First-principles data

| Compound | Space group | System | Method | Remark | Substitution energy [eV] |
|---|---|---|---|---|---|
| orthorhombic Hf₃P₂ | Pnma | point defect W(Hf) (site 1 of 3), 1 out of 24 | PBE | doubtful: it includes the strain energy of another functional's geometry | 2.08 |
| trigonal TaSiC₂ | P3m1 | point defect Ga(Si), 1 out of 9 | PBEsol | - | 0.80 |
| rock salt HfC | Fm-3m | point defect Sc(Hf), 1 out of 16 | PBEsol | - | 1.04 |
| hexagonal MoN | P6₃/mmc | point defect Bi(Mo) (site 1 of 2), 1 out of 16 | LDA | - | 6.72 |
| trigonal Mo₂S₃Se | P3m1 | point defect P(S) (site 3 of 3), 1 out of 12 | PET-OMat-S+D3(BJ) (machine-learned potential) | - | 1.46 |
| L21 NbRu₂Al | - | point defect Hg(Al), 1 out of 8 | optB88-vdW | doubtful: it includes the strain energy of another functional's geometry | 2.99 |
| Ag6InSn | P4/mmm | Al substituting for Sn, 1 in 4 | PBE | doubtful | -0.10 |
| Ge3Si7 | Cm | Al substituting for Ge (site 2 of 2), 1 in 9 | SevenNet-l3i5 (machine-learned potential) | - | 0.24 |
| MgZn5O6 | Cm | Li substituting for Zn (site 1 of 5), 1 in 15 | PBEsol | - | 0.58 |
| monoclinic GeSi₇ | P2₁/m | point defect Sb(Si) (site 4 of 7), 1 out of 28 | LDA | doubtful: it includes the strain energy of another functional's geometry | 0.90 |
| rhombohedral PbMgSeTe | R3m | point defect Ga(Pb), 1 out of 7 | PET-OMat-S (machine-learned potential) | - | 0.67 |
| triclinic BiSb₃Te₆ | P1 | point defect I(Te) (site 3 of 6), 1 out of 18 | PBE | doubtful: it includes the strain energy of another functional's geometry | 0.10 |
| hexagonal VPBr | P6₃mc | point defect Se(Br), 1 out of 8 | r2SCAN+rVV10 | doubtful: it includes the strain energy of another functional's geometry | 0.24 |
| hexagonal TaMoS₄ | P-6m2 | point defect As(S) (next to 3 Ta), 1 out of 16 | optB86b-vdW | doubtful: it includes the strain energy of another functional's geometry | 2.42 |
| trigonal ZrHfS₃Se | P3m1 | point defect Bi(Se), 1 out of 4 | PET-MAD-S 1.6+D3(BJ) (machine-learned potential) | - | 2.68 |
| SiC | I-4m2 | Sb substituting for Si, under +0.5% of biaxial strain in the (001) plane, 1 in 16 | PBE | doubtful | 3.97 |
| Hf2CN | R-3m | B substituting for C, 1 in 7 | PBEsol | - | 1.06 |
| trigonal In₂GaP₃ | P3m1 | point defect Cd(In) (site 2 of 2), 1 out of 8 | MACE-MPA-0 (machine-learned potential) | - | 0.33 |
| rhombohedral Mg₄InSb | R-3m | point defect Ge(Sb), 1 out of 4 | LDA | - | 0.20 |
| monoclinic Nb₃Al₈ | C2/m | point defect Ge(Al) (site 2 of 4), 1 out of 24 | PBE | - | 0.17 |
| Cu2InAlO4 | P-1 | Zn substituting for Al, 1 in 4 | WC | doubtful: it includes the strain energy of another functional's geometry | 4.13 |
| trigonal Mg₂HgS₂Se | P3m1 | point defect Bi(Se), 1 out of 4 | RPBE | doubtful: it includes the strain energy of another functional's geometry | 2.00 |
| α-Si3N4 | P31c | Ce substituting for Si (site 1 of 2), 1 in 12 | PBEsol | - | 2.74 |
| orthorhombic MgInAl₂Si₂ | Pmn2₁ | point defect Ge(Si) (next to 4 Al, 2 In and 3 Mg), 1 out of 8 | MACE-MPA-0 (machine-learned potential) | - | -0.18 |
| tetragonal InAlSb₂ | I-42d | point defect Te(Sb), 1 out of 16 | SevenNet-0 (machine-learned potential) | - | -0.38 |
| tetragonal Sr₂TiRuO₆ | P4/mmm | point defect N(O) (next to 2 Ru), 1 out of 24 | PBEsol | - | 2.08 |
| monoclinic InGaAl₂N₄ | Cm | point defect Mg(Al) (site 2 of 4), 1 out of 8 | PBEsol | - | 2.89 |
| tr3-CaSi₂ | - | point defect As(Si), 1 out of 32 | PET-OMAD-S (machine-learned potential) | - | -0.18 |
| trigonal CoAg₃Al₆ | P3m1 | point defect Cd(Al) (next to 1 Co), 1 out of 18 | PET-OMat-S (machine-learned potential) | - | 0.40 |
| trigonal Cd₂Zn₂S₃Se | P3m1 | point defect Br(S) (site 2 of 3), 1 out of 12 | PBE | - | 0.95 |
| monoclinic TiSiC₂ | Cm | point defect P(C) (site 3 of 10), 1 out of 20 | PET-OMat-S (machine-learned potential) | - | 0.74 |
| trigonal W₄S₃Se₅ | P3m1 | point defect Br(S) (site 2 of 3), 1 out of 9 | PBE | doubtful: it includes the strain energy of another functional's geometry | 1.95 |